Computed values

We ran DFT-HSE06 on Sc_Ba in rhombohedral TiBaO3 and found that its r_min(Sc–O), charge state q = +1 is 2.06 Å, its Δr(Sc) from the lattice site, q = +1 is 0.91 Å, its r_min(Sc–O), charge state q = 0 is 2.05 Å and its Δr(Sc) from the lattice site, q = 0 is 0.91 Å.

When Sc_Sn in tetragonal SnZn2O4 (P4_122) is calculated with DFT-r2SCAN, the r_min(Sc–O), charge state q = +1 is 2.04 Å, the Δr(Sc) from the lattice site, q = +1 is 0.27 Å, the r_min(Sc–O), charge state q = 0 is 2.03 Å, the Δr(Sc) from the lattice site, q = 0 is 0.04 Å, the r_min(Sc–O), charge state q = -1 is 2.05 Å and the Δr(Sc) from the lattice site, q = -1 is 0.05 Å.

We ran DFT-r2SCAN on Sc_Hf in hafnon (HfSiO4) and found that its r_min(Sc–O), charge state q = 0 is 2.05 Å and its Δr(Sc) from the lattice site, q = 0 is 0.13 Å.